| formula | symmetry | case | functional | remark | result |
|---|---|---|---|---|---|
| complex of hydrogen with silicon-site boron close to where HfO2 meets (001)-oriented Si | - | 8.6 Å beneath the top (001) surface of Si in contact with HfO2, interface 1 | HISS | one site in one model; not checked against measurements | binding energy (positive if bound) relative to a free H atom (charge -1 before and after) 1.00 eV; binding energy (positive if bound) relative to a free H atom (Fermi level at the VBM of Si) 2.66 eV; binding energy (positive if bound) relative to a free H atom (Fermi level at mid-gap of Si) 1.95 eV; binding energy (positive if bound) relative to a free H atom (Fermi level at the CBM of Si) 1.25 eV |
| one extra Ge atom in organosilicate glass (SiCOH) with a 1:1 methyl:Si ratio | - | q = +2, EF = Eg/2 above the VBM, average of the lowest-energy sites of all cells | r²SCAN+rVV10 on r²SCAN geometries | not checked against measurements; the glass is a bond-switching model | solution energy (against bulk Ge) 4.74 eV; solution energy (against a free Ge atom) 0.69 eV |
| tetragonal Hf1 O4 Si1 | I41/amd, tetragonal | Ni-for-Hf substitution, lowest-energy configuration for each charge state | DD-r²SCAN | not checked against measurements | relaxation volume (charge 0) 1.3 Å³ |
| cubic GaAs | - | defect pair of a Be-for-Ga substitution and an As vacancy, net spin moment of 1 μB for the +1 charge state and 0 μB for the 0, metastable (not ground-state) structure at +1 and 0 | DFT-HSE06 | one charge is never the lowest (negative U); one vibration describes it poorly; such barriers missed their lab check, and real ones can be far lower | classical capture barrier from the configuration-coordinate curves (hole capture at charge 0) 0.19 eV |
| near-interface O vacancy in Al2SiO5/GaN(0001) | - | 3.7 Å into the amorphous Al2SiO5 from interface 2, the N face, (000-1), of GaN against Al2SiO5, at a site bonded to 1 Al + 1 Si, Fermi level at the VBM of GaN, against O2 molecules | HISS | one site in one model; includes a wider rearrangement of the stack; not converged with the cell's size; not checked against measurements | formation energy (charge 0) 5.35 eV |
| hydroxylated hexagonal La2O3(0001) surface with 10.0 OH/nm² | - | reaction O-H* + ZnEt2 → O-ZnEt* + C2H6 (first ligand exchange), 1.20 nm² surface cell | ωB97M-V//r²SCAN+rVV10 | not checked against measurements | adsorption energy before reaction (negative if bound) -1.26 eV; reaction energy (from the separated reactants to the separated products) -1.58 eV; reaction energy (from the separated reactants to the adsorbed products, before desorption) -1.97 eV; desorption energy of the gaseous product 0.39 eV |
| YAG (Y3Al5O12) | Ia-3d, cubic | Rh-for-Y substitution | DD-RSH-CAM | - | distance from the Rh atom to its nearest neighbour, O (charge -1) 2.32 Å; displacement of the Rh atom from the lattice site (charge -1) 0.09 Å; distance from the Rh atom to its nearest neighbour, O (charge -2) 2.05 Å; displacement of the Rh atom from the lattice site (charge -2) 1.04 Å; distance from the Rh atom to its nearest neighbour, O (charge -3) 2.21 Å; displacement of the Rh atom from the lattice site (charge -3) 0.93 Å |
| amorphous InZnO_x (In/Zn = 1/5) | - | Zn atom (bonded to 3 O and 1 H; to 4 O without the defect; 1.67 Å from the defect) at an O vacancy holding two H (charge 0; as two H on metals; the missing O was bonded to 4 Zn; nearest metals Zn at 1.9 Å, Zn at 1.9 Å, Zn at 2.3 Å, Zn at 2.4 Å and Zn at 3.1 Å) | LAK on r²SCAN geometries | such values missed their lab check; a learned potential made the glass | quadrupole coupling C_Q of ⁶⁷Zn 24.3 MHz |
| ZnF2(110) facet | - | reaction Zn* + 2 F* + 2 CF3COOH(g) → Zn vacancy + Zn(CF3COO)2(g) + 2 HF(g) at a top Zn atom (originally bonded to 5 F), 1.65 nm² surface cell | r²SCAN+rVV10 | this method missed its lab check on which materials etch | overall reaction energy per atom removed 3.55 eV |
| the reactant complex of the gas-phase ligand exchange Rh(acac)(cod) + AlH(CH3)2 → RhH(cod) + Al(acac)(CH3)2 | - | singlet; acac: acetylacetonate, cod: 1,5-cyclooctadiene | PW6B95-D3(BJ)//ωB97X-D3(BJ) | not checked against measurements | enthalpy at 298 K relative to the separated reactants -83.2 kJ/mol |
| Si2H6* → SiH3SiH2* + H* on the Si-terminated Mo3Si(110) surface with 3.0 CO/nm² preadsorbed | - | surface cell area 1.35 nm² | optB88-vdW//rev-vdW-DF2 | the same calculation in rev-vdW-DF2 missed its lab check on clean surfaces' barriers; the saddle has no imaginary mode on a rigid slab | energy of the transition state relative to the gas-phase reactant -1.38 eV; energy of the transition state less that on the clean surface, both relative to the gas -0.12 eV |
| saddle point for the gas-phase SiF3OCH3 + CH3OH → SiF2(OCH3)2 + HF protonolysis reaction | - | singlet reaction channel | ωB97X-D3(BJ) | - | magnitude of the imaginary frequency 673 cm-1; total Hirshfeld charge on the first reactant's atoms -0.21 e |